Task: estimate the rSCAN result for ReMoO₆ (P4mm) (remark: doubtful: it includes the strain energy of another functional's geometry).
Answer: total energy with respect to the P4212-ordered phase -6.306 meV/atom